Crystal & Space group & System & Theory & Remark & Result \\
\hline
antiperovskite SnSr3O & - & - & HSE06 hybrid DFT & - & ΔHf -1.58 eV atom⁻¹ \\
Au3Zr2Mg & P4/mmm, #123 & - & SevenNet-0 (machine-learned potential) & - & cell volume per atom 19.2 Å³ per atom \\
CdSrCs2As2 & P-4m2, #115 & neutral As-on-Cd antisite, 48-atom supercell & PBE0 & - & theoretical largest spacing between adjacent energy levels near the Fermi level 1.257 eV; theoretical E_gap (HOMO-LUMO) 1.257 eV; total spin magnetic moment of the cell 1 μ_B; maximum atom-resolved spin moment 0.208 μ_B \\
ordered Sn0.5Ge0.5Pb3 & P-42m, #111 & - & WC & doubtful: it includes the strain energy of another functional's geometry & ΔHf 0.28 eV atom⁻¹ \\
scheelite-type yttrium vanadate & - & (101) facet, d_slab = 13.7 Å & DFT (PBEsol) & - & surface energy 1.01 J m⁻² \\
NiCo2Mo & I-4m2, #119 & (100) facet, d_slab = 5.3 Å & HSE06 hybrid DFT & - & theoretical band-gap energy 0.00 eV \\
LiKO & Cmce, #64 & (001) facet, d_slab = 9.6 Å & r²SCAN+D3(BJ)-ATM & - & ionization potential (IP) 4.28 eV \\
TaLi7O6 & R3, #146 & Ta-site Ge, substitution level 1/4 & DFT-LDA & - & theoretical largest spacing between adjacent energy levels near the Fermi level 4.214 eV; theoretical E_gap (HOMO-LUMO) 0.000 eV \\
SrZn2 & P6/mmm & Ga substituting for Zn, 1 in 24 & DFT (PBEsol) & - & electronic DOS in a window of about ±0.4 eV centered on the Fermi energy 0.689 states/eV per atom \\
Sn2SrSe3 & P-3m1, #164 & (10-10) facet, d_slab = 11.1 Å & DFT (PBEsol) & - & conduction band minimum below the vacuum level 4.29 eV \\
RuTa3 & Pm-3n, #223 & Ta-site Zr, substitution level 1/24 & r2SCAN meta-GGA & - & a-axis lattice constant 5.144 Å; ⟨d⟩ from the doped site to its 14 NNs 3.013 Å; relative variation of the volume per atom 0.577 % \\
In2ZnCu2SeS4 & Cm, #8 & - & SG4 & doubtful: it includes the strain energy of another functional's geometry & ΔHf -0.47 eV atom⁻¹ \\
CuRu2O6 & P42/mnm, #136 & (100) facet, d_slab = 4.5 Å & r2SCAN meta-GGA & - & vacuum work function 6.38 eV \\
ZnAgPdCa & R3m, #160 & - & PET-OMAD-S (machine-learned potential) & - & GH 25.13 GPa; Young's modulus (Voigt–Reuss–Hill average) 65.03 GPa; C11 124.8 GPa; C12 60.36 GPa; C13 24.88 GPa; C33 57.16 GPa \\
SrSbO2Cl & Cmcm, #63 & (100) facet, d_slab = 11.3 Å & DFT-LDA & - & theoretical Eg (direct) 1.849 eV \\
OsBaF6 & R-3m, #166 & (11-20) facet, d_slab = 3.8 Å & r2SCAN meta-GGA & - & conduction band minimum below the vacuum level 4.58 eV \\
ordered Mg0.2Cd0.4Zn0.4Se & R3m, #160 & (11-20) facet, d_slab = 6.2 Å & BLYP & - & ionization potential (IP) 5.52 eV \\
InSc6S4 & P21/m, #11 & neutral native Sc interstitial, 44-atom supercell, referenced to the pure elements & PET-OMat-S (machine-learned potential) & - & formation energy E_f 3.30 eV \\
Ir2ZrSi & Cmcm, #63 & (001) facet, d_slab = 3.4 Å & HSE06 hybrid DFT & doubtful: it includes the strain energy of another functional's geometry & surface energy 3.23 J m⁻² \\
Al4CO4 (aluminium tetraoxycarbide) & Cmc21, #36 & Al-site In (site 2 of 3), substitution level 1/24 & r²SCAN+D3(BJ)-ATM & - & theoretical largest spacing between adjacent energy levels near the Fermi level 4.054 eV; theoretical E_gap (HOMO-LUMO) 4.054 eV \\
Rh2IrTi3 & P4/mmm, #123 & (110) facet, d_slab = 8.2 Å & HISS & - & vacuum work function 4.40 eV \\
Bi5AuCa8 & I-4, #82 & neutral native Bi interstitial, 28-atom supercell, referenced to the pure elements & HSE06 hybrid DFT & doubtful: it includes the strain energy of another functional's geometry & formation energy E_f 0.13 eV \\
CaMgGa2 & Fm-3m & Zn substituting for Mg, 1 in 8 & r2SCAN meta-GGA & - & a-axis lattice constant 6.942 Å; ⟨d⟩ from the doped site to its 8 NNs 2.968 Å; relative variation of the volume per atom -1.137 % \\
Ba2Zn & I4/mmm & Mg substituting for Zn, 1 in 9 & DFT (PBEsol) & - & electronic DOS in a window of about ±0.4 eV centered on the Fermi energy 1.005 states/eV per atom \\
ordered Sn0.375Ge0.375Si0.25 & Pmm2, #25 & Sn-site Tl (next to 4 Si), substitution level 1/12 & r2SCAN meta-GGA & - & substitutional energy 0.87 eV \\
alpha-niobium hemicarbide & Pnma, #62 & Nb-site Pb (site 2 of 2), substitution level 1/16 & HSEsol+SOC & - & electronic DOS in a window of about ±0.4 eV centered on the Fermi energy 0.274 states/eV per atom \\
SnAg2PdMg4 & R-3m, #166 & neutral Mg vacancy (14-fold site), 32-atom supercell, referenced to the pure elements & SG4 & doubtful: it includes the strain energy of another functional's geometry & formation energy E_f 1.24 eV \\
Sc4GeTe4 & C2/m, #12 & Te-site Bi (4-fold site), substitution level 1/24 & HSE06 hybrid DFT & - & electronic DOS in a window of about ±0.4 eV centered on the Fermi energy 0.124 states/eV per atom \\
CoFe11B4 & Pm, #6 & - & DFT (PBEsol) & - & cell volume per atom 9.3 Å³ per atom \\
CdMo11Ir4 & I41/amd & far pair & HSE06 hybrid DFT & - & electronic DOS in a window of about ±0.4 eV centered on the Fermi energy 0.822 states/eV per atom \\
MoAl5 & R-3c & Zn substituting for Mo, 1 in 8 & HSE06 hybrid DFT & - & electronic DOS in a window of about ±0.4 eV centered on the Fermi energy 0.257 states/eV per atom \\
K2SCl6 & C2/m, #12 & - & mBEEF & - & ΔHf -1.10 eV atom⁻¹ \\